Simulation summary

reaction Rh(C2H4)(Cp)* → Rh(Cp)* + C2H4* on Rh(100) by harmonic transition-state theory on rev-vdW-DF2 (remark: this method missed its lab check on barriers; the barrier may be far too high, as the path may not begin at the reactant's lowest pose) → log₁₀(k_−1/s⁻¹), reverse step, per site with θ = 1 for each reacting adsorbate, T = 300 °C 9.1
Cl loss from SiH2Cl2* to give SiH2Cl* and Cl* on the Si-terminated (111) facet of NiSi2 already carrying 15.6 Ni adatoms per nm², A = 1.15 nm² by harmonic transition-state theory on rev-vdW-DF2 (remark: this method missed its lab check on clean surfaces' barriers) → log₁₀(k_−1/s⁻¹), reverse step, per site with θ = 1 for each reacting adsorbate, T = 300 °C 9.5, common logarithm of the reaction probability per molecule striking the surface from the gas at 300 °C 0.0
reaction Al(C2H5)(EtCp)* → Al(C2H5)* + (EtCp)* on Al-terminated Ni2Al3(10-11) by harmonic transition-state theory on RPBE//rev-vdW-DF2 (remark: the saddle has no imaginary mode on a rigid slab; the barrier may be too low, as DFT didn't follow the whole path) → log₁₀(k_−1/s⁻¹), reverse step, per site with θ = 1 for each reacting adsorbate, T = 300 °C 6.5
surface reaction Si2H6* → SiH3SiH2* + H* on the silicon-terminated (111) face of C54-phase TiSi2 at an initial C6H6 coverage of 1.7 per nm², A = 1.82 nm² by harmonic transition-state theory on optB88-vdW//rev-vdW-DF2 (remark: the same calculation in rev-vdW-DF2 missed its lab check on clean surfaces' barriers) → log₁₀(k_−1/s⁻¹), reverse step, per site with θ = 1 for each reacting adsorbate, T = 300 °C 9.9, log10 of the reactive sticking coefficient at 300 °C, neglecting site blocking by the layer 0.0
the reaction HCHO* → HCO* + H* on Ru(0001) precovered with 0.6 cymene per nm², 1.59 nm² cell, cymene: p-cymene by harmonic transition-state theory on rev-vdW-DF2 (remark: this method missed its lab check on clean surfaces' barriers; an adsorbed state may be short-lived) → log₁₀(k_−1/s⁻¹), reverse step, per site with θ = 1 for each reacting adsorbate, T = 300 °C 9.1
reaction ZrCp2Cl2* + AlI2* → ZrCp2Cl* + AlClI2* on Al-terminated D023-ZrAl3(110) by harmonic transition-state theory on rev-vdW-DF2 (remark: this method missed its lab check on barriers) → log₁₀(k_−1/s⁻¹), reverse step, per site with θ = 1 for each reacting adsorbate, T = 300 °C 9.0
elementary step CH3CH2OH* → CH3CH2O* + H* on CH2CHCH2-covered Mo(110) with 2.7 preadsorbed CH2CHCH2 per nm², A = 1.12 nm² by harmonic transition-state theory on RPBE//rev-vdW-DF2 → log₁₀(k_−1/s⁻¹), reverse step, per site with θ = 1 for each reacting adsorbate, T = 300 °C -0.3
elementary step Pt(cyclo[C(CH2)CHCHCHCH])(CH3)3(ads) → Pt(CH3)3(ads) + cyclo[C(CH2)CHCHCHCH](ads) on the Pt(111) surface by harmonic transition-state theory on optB88-vdW//rev-vdW-DF2 (remark: the same calculation in rev-vdW-DF2 missed its lab check on barriers) → log₁₀(k_−1/s⁻¹), reverse step, per site with θ = 1 for each reacting adsorbate, T = 300 °C -0.1
TaNI4* + H* → TaNI3* + HI* on the N-terminated ε-TaN(10-11) surface by harmonic transition-state theory on optB88-vdW//rev-vdW-DF2 (remark: the same calculation in rev-vdW-DF2 missed its lab check on barriers; the path's real top is probably higher; only an estimate, as no saddle converged) → log₁₀(k_−1/s⁻¹), reverse step, per site with θ = 1 for each reacting adsorbate, T = 300 °C 1.4
SiH3Cl* → SiH2Cl* + H* on the Ni-terminated (100) surface of δ-Ni2Si (b < a < c setting) with 2.9 PF3/nm² preadsorbed, A = 1.05 nm² by harmonic transition-state theory on RPBE//rev-vdW-DF2 (remark: the layer rearranges into a higher form than its reference, and a lower one may exist) → log₁₀(k_−1/s⁻¹), reverse step, per site with θ = 1 for each reacting adsorbate, T = 300 °C 12.0